Formula	Theory	Remark	Electronic contribution to the reaction energy [eV]	Free energy change of the reaction at 200 °C, 1 bar of each gas [eV]	Free energy change of the reaction at 300 °C, 1 bar of each gas [eV]	Free energy change of the reaction at 400 °C, 1 bar of each gas [eV]
the reaction Mo(CH2CHCH2)Cp(CO)2(g) + 5/2 N2H4(g) → Mo(s) + CH2CCH2(g) + 5 HCN(g) + 2 CO(g) + 11/2 H2(g)	RPBE//rev-vdW-DF2	this method missed its lab check, putting depositions too far uphill	7.54	-1.12	-2.56	-4.01